Computed values

Within r²SCAN + spin-orbit coupling, mobile holes (h⁺) in Ag2In2SiS6 [Cc] is found to have a Seebeck coefficient at 600 K (doping 1e+18 per cm³) of 671 μV/K, a Seebeck coefficient at 600 K (doping 1e+19 per cm³) of 474 μV/K, a Seebeck coefficient at 600 K (doping 1e+20 per cm³) of 284 μV/K and a Seebeck coefficient at 600 K (doping 1e+21 per cm³) of 132 μV/K.